Simulation summary

zinc-blende GaAs in F-43m, Si on As's site next to a vacancy of As, charge -1, spin 1/2, about C1 symmetry by DD-PBE0 on HSE06 geometries (remark: this charge is never the stable one) → total arsenic spin population 0.35 electrons, total gallium spin population 0.65 electrons, total silicon spin population 0.00 electrons
splitting of surface-bound HCHO into surface-bound HCO and H on the ruthenium (0001) surface already carrying 1.9 cyclopentadienyl ligands per square nanometer, 1.59 nm² cell by rev-vdW-DF2 (remark: a reactant or product has no intact minimum) → r(C···H) of the scissile bond in the transition structure 1.57 Å, magnitude of the TS imaginary frequency with the slab atoms held fixed 690 cm-1, net Bader charge of the adsorbate at the transition state -0.70 e, ZPE correction to Ea,fwd -0.07 eV
non-crystalline In-Ga oxide of metal composition In:Ga = 1:5, Ga atom (bonded to 4 O; 3.77 Å from the defect) at an O vacancy (charge +2; the missing O was bonded to 3 Ga; nearest metals Ga at 1.7 Å, Ga at 2.1 Å, Ga at 2.2 Å, Ga at 2.5 Å and Ga at 3.3 Å) by LAK on r2SCAN geometries (remark: such values missed their lab check; a learned potential made the glass) → ⁷¹Ga C_Q -12.3 MHz
transition state of the gas-phase protolysis Hf(N(CH3)2)3Cp + HI → Hf(N(CH3)2)3I + CpH, singlet path by ωB97X-D3(BJ) → length of the developing hydrogen–carbon bond 1.13 Å, forming-bond H-C Mayer BO 0.78
wurtzite GaN in P63mc, Au on Ga's site, charge 0, spin 1, about Cs symmetry, nucleus: Ga with 4 N at 1.94 to 1.95 Å, 3.23 Å from the atom with the most spin by HSE06 hybrid DFT (remark: the ground state is unsure) → nuclear quadrupole coupling constant (NQCC) of gallium-69 6.85 MHz, EFG asymmetry (Vxx − Vyy)/Vzz 0.01, Voronoi spin population of the atom 0.001 electrons, s-orbital spin population in the atom's PAW sphere -0.003 electrons, p-orbital spin population in the atom's PAW sphere -0.004 electrons, d contribution to the site's PAW-sphere spin magnetisation 0.006 electrons
amorphous Ga-Zn oxide (Ga:Zn = 1:1), O atom (bonded to 1 Ga and 2 Zn; to 2 Ga and 2 Zn without the defect; 3.19 Å from the defect) at an O vacancy (charge 0; the missing O was bonded to 1 Ga and 2 Zn; nearest metals Ga at 1.5 Å, Zn at 1.6 Å, Zn at 1.8 Å, Zn at 2.9 Å and Zn at 3.8 Å) by LAK on r2SCAN geometries (remark: such values missed their lab check; a learned potential made the glass) → oxygen-17 quadrupolar coupling C_Q 2.75 MHz
gas-phase reaction In(CH₃O)₂Cl + CH₃OH → In(CH₃O)₃ + HCl by collision-limit rate theory on PBE0-D3(BJ)//ωB97X-D3(BJ) (remark: the same calculation in ωB97M-V missed its lab check on rates; no saddle was found, and the real rate may be far lower) → log10 of an upper limit on the rate constant (cm³ molecule⁻¹ s⁻¹) at 100 °C in the high-pressure limit -24.2, log10 of an upper limit on the rate constant (cm³ molecule⁻¹ s⁻¹) at 200 °C in the high-pressure limit -21.3, log10 of an upper limit on the rate constant (cm³ molecule⁻¹ s⁻¹) at 300 °C in the high-pressure limit -19.4, log10 of an upper limit on the rate constant (cm³ molecule⁻¹ s⁻¹) at 400 °C in the high-pressure limit -18.1
AlN (P63mc) at a doping level of 1.3×10²¹ cm⁻³ (2.78% substitution of N by S), periodic array of neutral dopants, at the undoped r2SCAN lattice, site symmetry m, no spin-orbit coupling by HSE06 on r2SCAN geometries (remark: not checked against measurements) → conduction electron group velocity as a fraction of the undoped band's at the filling level for one electron per dopant atom, corrected for folding by the dopant superlattice 0.94, spectral weight of the unfolded conduction band at the level corresponding to one electron per dopant 83 %, S character of the conduction band at the Fermi level corresponding to one electron per dopant 2.5 %, replaced-atom character of the undoped conduction band at the energy corresponding to a filling of one electron per dopant 0.9 %
gaseous CoCp(C2Me2), name: (2-butyne)(cyclopentadienyl)cobalt by B2GP-PLYP-D3(BJ)//ωB97X-D3(BJ) (remark: not checked against measurements; a ground state's spin is unsure; spin-contaminated) → vertical ionisation energy (VIE) 7.09 eV, IP_ad 6.49 eV, electron affinity at the fixed neutral geometry 0.86 eV, EA (adiabatic) 1.29 eV
an extra La atom in densified amorphous SiO2, charge +3, Fermi level at mid-gap, mean over cells' lowest sites by r2SCAN+rVV10 on r2SCAN geometries (remark: not checked against measurements; the glass is a bond-switching model) → solution energy relative to bulk La -1.09 eV, incorporation energy relative to an isolated La atom -5.30 eV
platinum silicide (PtSi) in Pnma, No. 62, O at a vacancy of Pt near Pt on Si's site by RPBE + defect scattering theory (remark: not checked against measurements; the crystal distorts easily, so it may depend on the cell; may depend on the cell's size) → Δρ0,avg/c in the dilute limit 55.0 μΩ cm per at.%
sinoite (disilicon dinitride oxide), F dopant on an O site next to a F dopant on an O site, in its lowest form at each charge by HSE06 hybrid DFT (remark: not checked against measurements) → Ω_rel at q = 0 -4.6 Å³, dE_f/dε for biaxial strain in the (001) plane, tension positive, q = 0 156 meV/%, strain derivative of the defect formation energy under uniaxial tension along [100], charge state 0 136 meV/%
non-crystalline Ga-Zn oxide of metal composition Ga:Zn = 5:1, O atom (bonded to 2 Ga and 1 Zn; to 2 Ga and 2 Zn without the defect; 1.98 Å from the defect) at an O vacancy holding one H (charge +1; as H on metal; the missing O was bonded to 3 Ga; nearest metals Ga at 1.9 Å, Ga at 2.0 Å, Ga at 2.1 Å, Ga at 3.0 Å and Ga at 3.5 Å) by LAK on r2SCAN geometries (remark: such values missed their lab check; a learned potential made the glass) → oxygen-17 quadrupolar coupling C_Q 5.31 MHz
F in place of O at the 180° domain wall on (100) in tetragonal BaTiO3, with a and b clamped to SrTiO3, charge +1, defect at (0.5, 0.5, 0) of the non-polar parent's cell, one defect per 65 Å² of wall by r2SCAN on r2SCAN+rVV10 geometries (remark: not checked against measurements; the defect partly reverses its neighbours; uncorrected for its images' field, which can attract the wall) → binding energy between defect and domain wall, Eb > 0 for attraction 0.031 eV, abs(E_domain 1 − E_domain 2) of the defect 0.000 eV
Nb on Se's site in free-standing monolayer 2H-MoSe2 by HSE06 hybrid DFT (remark: a charge is only barely stable) → equilibrium charge state at midgap 0.00 e, upper end of the range of stable charges 1 e, lowest accessible stable charge state q -1 e
non-crystalline Ga-Zn oxide of metal composition Ga:Zn = 1:5, H atom (neighbours Ga at 1.61 Å (which has 3 O), Zn at 1.92 Å (3 O); nearest O at 2.77 and 2.78 Å) at an O vacancy holding one H (charge 0; as H on metal; the missing O was bonded to 2 Ga and 1 Zn; nearest metals Ga at 1.7 Å, Zn at 2.0 Å, Ga at 2.9 Å, Zn at 3.0 Å and Zn at 3.3 Å) by HSE06 on r2SCAN geometries (remark: not checked against measurements; a learned potential made the glass; it may ionize in a larger cell; this form is never the stable one in HSE06) → isotropic hyperfine coupling a_iso(¹H) 16.3 MHz, ¹H hyperfine coupling tensor principal component (smallest in magnitude) 14.0 MHz, ¹H hyperfine coupling tensor principal component (intermediate in magnitude) 14.3 MHz, largest-magnitude principal value of the ¹H hyperfine tensor 20.4 MHz